compound; symmetry; case; functional; calculated smallest valence-to-conduction band gap at the same k-point [eV]; experiment
MgLiP; Pnma; -; PBEsol; 1.048; -
rutile SnO2; P42/mnm, tetragonal; +1.5% shear strain between [100] and [001]; HSE06@PBE; 2.377; SnO2 (P42/mnm): band gap 3.5 eV (n-type electrode)